crystal, symmetry, case, functional, volume [Å³ per atom]
B2 CoAl, "Pm-3m, no. 221", pressure: 6 GPa, DFT (r2SCAN), 11.0
ordered Sn₀.₂Si₀.₈C, "R3m, no. 160", pressure: 3 GPa, PET-MAD-S 1.6 (machine-learned potential), 11.3